Q: What does r²SCAN give for rhombohedral Ti4Pb2C3 [R-3m, #166]?
A: The formation energy from the elements is -0.69 eV atom⁻¹.

Q: What does HSE06 give for rhombohedral Mg15CdO16 [R-3m, #166]?
A: The formation energy from the elements is -2.67 eV atom⁻¹.